DFT results

According to r²SCAN0+SOC, a substitutional Al impurity at the Ga site (Al_Ga) (next to 1 As and 3 Sb) in ordered In0.25Ga0.75As0.75Sb0.25 (P3m1) (site fraction 1/12) has a calculated widest gap in the density of states around EF of 0.843 eV and a calculated HOMO-LUMO energy gap ΔEHL of 0.843 eV. According to mBEEF, a (10-10) slab of As1 Pd1 Rh1 (P-62m) (22.3 Å thick) has a calculated energy gap of 0.00 eV. According to r²SCAN, Al substituting for Ge (next to 3 Ir) in Mg4IrRhGe2 (P-6m2) (1 in 8) has a density of states N(E) averaged over approximately EF ± 0.4 eV of 0.328 states/eV per atom. At the PBEsol+D3(BJ) level, a (100) slab of Ba1 O2 Zn1 (Pnma) (14.9 Å thick) shows an electron affinity (EA) of 0.77 eV. According to r²SCAN+rVV10, a substitutional F impurity at the O site (F_O) (site 7 of 8) in ordered Hf0.5Ti0.5GeO4 (Pm) (site fraction 1/32) has a substitution energy E_sub of -0.01 eV. According to PBEsol, a neutral Hf vacancy (site 1 of 3) in Hf3VC2As2 (P3m1) (32-atom cell, from the pure elements) has a defect formation enthalpy ΔHf of 5.26 eV. According to r²SCAN, La6Ni6Au6Sn11Sb (Cmm2) has a density of states N(E) averaged over approximately EF ± 0.4 eV of 0.392 states/eV per atom. At the MACE-MPA-0 (machine-learned potential) level, a (001) slab of In2 Te1 (C2/m) (12.4 Å thick) shows a specific surface energy of 0.01 J m-2. According to PET-OMat-S (machine-learned potential), Cs4CuNi3As4 (P1) has a bulk modulus B0 of 21 GPa. According to r²SCAN, Al7 As4 P3 (R3m) has a calculated widest gap in the density of states around EF of 1.722 eV and a calculated HOMO-LUMO energy gap ΔEHL of 1.722 eV. According to PBEsol, a neutral Pd-on-Br antisite defect (Pd_Br) in Br4 Cl2 Pd1 Rb2 (I4/mmm) (36-atom supercell) has a calculated HOMO-LUMO energy gap ΔEHL of 0.000 eV. At the SevenNet-0 (machine-learned potential) level, I2 O4 Pb3 Te1 (Amm2) shows an arithmetic mean of the Voigt and Reuss shear moduli of 14.33 GPa, a Young's modulus (Voigt–Reuss–Hill average) of 37.43 GPa, an isotropic Poisson ratio (VRH) of 0.306, a polycrystalline longitudinal sound velocity of 2.610 km s⁻¹, an aggregate shear-wave velocity VS of 1.381 km s⁻¹ and a θD^el of 160.3 K. According to r²SCAN+SOC, a (010) slab of C1 La1 Sc1 (Pmmn) (13.7 Å thick) has a density of states N(E) averaged over approximately EF ± 0.2 eV of 0.761 states/eV per atom. At the HSE06 level, Ni substituting for Pd in Sc4Pd2AuIn (R-3m) (1 in 8) shows a substitution energy E_sub of 1.25 eV. At the OFR2 level, a (100) slab of Ag3 Al1 (C2/m) (10.0 Å thick) shows a density of states N(E) averaged over approximately EF ± 0.2 eV of 0.299 states/eV per atom. According to SevenNet-0 (machine-learned potential), H substituting for O (site 2 of 3) in θ-Al2O3 (C2/m) (1 in 36) has a substitution energy E_sub of 5.07 eV. At the HISS level, Hf3 Si2 (P4/mbm) shows a density of states N(E) averaged over approximately EF ± 0.4 eV of 0.456 states/eV per atom. According to PBEsol, Ag1 Al1 Mg2 S4 (I-42m) has a lowest zone-centre optic mode frequency (negative when imaginary) of 60.25 cm^-1. At the PBEsol level, Rh3Ru4Ti (Pmm2) shows a mass density of 11.59 g cm⁻³, an average nearest-neighbour interatomic distance of 2.645 Å, a unit-cell parameter a of 2.725 Å, a lattice constant b of 4.277 Å, a c lattice constant of 9.350 Å and an average nearest-neighbor distance around Ru (CN = 12) of 2.681 Å. At the r²SCAN level, a neutral native Sc interstitial (Sc_i) in Bi1 Sc2 Sn3 (I41/amd) (24-atom host supercell, chemical potentials taken from the elemental phases) shows a defect formation enthalpy ΔHf of 1.86 eV. According to r²SCAN, a (101) slab of Au1 Ir1 Sn4 (P4/mmm) (11.3 Å thick) has a work function of 4.28 eV. According to r²SCAN, a neutral missing Ni atom (v_Ni) (next to 4 Co, 4 Fe and 4 Pt) in Co1 Fe3 Ni2 Pt2 (Pmmm) (32-atom supercell) has an average outward breathing displacement of the defect's nearest neighbours of -0.013 Å and a maximum change in position of a host atom of 0.036 Å. At the r²SCAN level, a (001) slab of Al3 Ga2 Zr1 (≈12-Å-thick layer, indices in the ordered crystal's lattice basis) shows a work function of 4.12 eV. According to AM05, Ge1 Nb1 Sc1 (P4/nmm) (remark: without LO-TO splitting) has an ω_max(Γ) of 279 cm^-1. According to HSE06@PBE, a (001) slab of tetragonal CsReO4 (I41/amd) (7.3 Å thick) has an electron affinity (EA) of 2.41 eV. At the HSE06 level, the (110) surface of Rh5NiAl4 (P4/mmm) (4.2 Å film) shows a calculated energy gap of 0.00 eV. At the PBEsol level, the (11-20) surface of Y4N3 (R-3m) (3.5 Å film) shows a calculated energy gap of 0.00 eV. At the PBEsol level, a substitutional Si impurity at the In site (Si_In) (site 3 of 3) in Al1 In6 P7 (C2) (site fraction 1/12) (remark: doubtful: it relaxed to a cell whose proportions differ from the given one's by over 8%) shows a substitution energy E_sub of 1.06 eV. At the rev-vdW-DF2 level, Ti10PdPt (C2/m) (remark: doubtful: it includes the strain energy of another functional's geometry) shows a mixing energy relative to Ti5Pd and Ti5Pt in the Cmmm structure of -2.028 meV atom⁻¹. At the PBEsol level, the (110) surface of K2NaIrH6 (Fm-3m) (5.7 Å film) shows a specific surface energy of 0.43 J m-2. At the LDA level, Mg2 Ti1 Zr2 (I4/mmm) (remark: doubtful: it includes the strain energy of another functional's geometry) shows a formation energy per atom of -0.01 eV/atom. According to LDA, Ca1 Ge1 P2 Sn1 (R3m) has an optical transition energy (median) of 2.431 eV.